{"compound": "VWMoRu", "space_group": "F4̄3m", "system": "(110) face, d_slab = 4.3 Å", "method": "r²SCAN", "mean NN distance [angstrom]": 2.469, "distance between the top and bottom atomic planes of the slab [angstrom]": 2.138, "shortest interatomic distance [angstrom]": 2.454}
{"compound": "TaNbMo₅P₇", "space_group": "P3m1", "system": "Pᵢ×, calculated in a cell of 42 atoms", "method": "r2SCAN+SOC", "density of states within about 0.4 eV of the Fermi energy [states/eV per atom]": 0.447}
{"compound": "nickel orthosilicate (Ni₂SiO₄)", "space_group": "Fd3̄m", "method": "PBEsol+DMFT", "maximum long-time d-shell magnetic moment in the paramagnetic phase [μB]": 1.876, "largest unscreened (instantaneous) d-shell local moment [μB]": 1.909}
{"compound": "Cs₄Sb₂O₅", "space_group": "Cm", "system": "Vac_Sb× (site 2 of 2), calculated in a cell of 44 atoms", "method": "DD-RSH-CAM", "theoretical HOMO-LUMO energy gap ΔE_HL [eV]": 2.398, "net spin magnetic moment per cell [μB]": 3, "largest on-site spin moment [μB]": 0.776}
{"compound": "Y₅CN₄", "space_group": "R3̄m", "system": "Cᵢ×, supercell size: 30 atoms, reference: pure elements", "method": "GGA-PBEsol", "formation enthalpy [eV]": -1.3}
{"compound": "Au₂InSn₃", "space_group": "P6̄m2", "system": "Zn_Au (next to 1 Au, 1 In and 6 Sn), 1 in every 12 substituted", "method": "r²SCAN", "density of states within about 0.4 eV of the Fermi energy [states/eV per atom]": 0.415}
{"compound": "beta-tungsten monoboride", "system": "(100) face, d_slab = 9.5 Å", "method": "r²SCAN", "density of states within about 0.2 eV of the Fermi energy [states/eV per atom]": 0.403}
{"compound": "CaY₂Al₉", "space_group": "R3̄m", "system": "Sr_Y, 1 in every 8 substituted", "method": "GGA-PBEsol", "ΔE_sub [eV]": 1.0}
{"compound": "Ca₄O₃F₂", "space_group": "C2/m", "method": "HSE", "unit-cell edge length a [angstrom]": 11.40, "b-axis length [angstrom]": 3.375, "c-axis lattice parameter [angstrom]": 8.607, "D_calc [g/cm^3]": 2.958, "mean NN distance [angstrom]": 2.318, "β angle of the conventional unit cell [degrees]": 123.4}
{"compound": "ScTl₂InBr₆", "space_group": "R3", "system": "Se_Br (site 2 of 2), 1 in every 18 substituted", "method": "GGA-PBEsol", "remark": "doubtful: the moment doesn't fit the electron count, so bands are partly filled on this k-mesh", "net spin magnetic moment per cell [μB]": 0.778, "largest on-site spin moment [μB]": 0.184}
{"compound": "V4O3F5", "space_group": "Imm2", "system": "Zr substituting for V (next to 3 F and 3 O), 1 in 12", "method": "HISS", "net spin magnetic moment per cell [μB]": 26}
{"compound": "PdNb₂S₆", "space_group": "C2/m", "system": "Te_S (site 2 of 3), 1 in every 18 substituted", "method": "r2SCAN+D3(BJ)-ATM", "ΔE_sub [eV]": 1.1}